Computed values

According to PBEsol, Ba3In2As3P in C2 (at 4 GPa) (remark: without LO-TO splitting) has a maximum zone-center phonon frequency (no LO-TO splitting) of 323 cm-1.